Calculated properties

amorphous mixed oxide of indium, gallium and zinc in the atomic proportions 2:1:3, Zn atom (bonded to 4 O at 1.86 to 2.05 Å), defect-free, melt-quenched sample 4; LAK on r²SCAN geometries (remark: such values missed their lab check; a learned potential made the glass); zinc-67 quadrupolar coupling C_Q 26.8 MHz